Computed values

[PET-OMat-S+D3(BJ) (machine-learned potential)] KRbTl2O2 (Cm), -2.4% biaxial strain in the (010) plane: cell volume per atom = 24 Å³/atom
[PBEsol] BaPtO3 (Cmcm): cell volume per atom = 13 Å³/atom
[HSE06] Pt3CuAl2 (P3m1): cell volume per atom = 15 Å³/atom
[r2SCAN] Ca2ZnNAs (P2_1/m): cell volume per atom = 20 Å³/atom
[r2SCAN] Al2S3 (C2/m): cell volume per atom = 18 Å³/atom
[r2SCAN] ordered ZnS0.75Te0.25 (R3m), -1.5% uniaxial strain along [0001]: cell volume per atom = 22 Å³/atom
[r2SCAN+rVV10] Al2SSe2 (I4_1md): cell volume per atom = 27 Å³/atom
[r2SCAN] Al7NAs6 (R3m): cell volume per atom = 21 Å³/atom
[PBEsol] Rb2Pt3Se4 (Fmmm): cell volume per atom = 27 Å³/atom
[PET-OMat-S (machine-learned potential)] HfTiZnCu (P4mm): cell volume per atom = 16 Å³/atom
[vdW-DF-cx] Cd2Zn4S5Se (R3m): cell volume per atom = 22 Å³/atom
[HSE06] NbRuZn2 (P4/mmm): cell volume per atom = 15 Å³/atom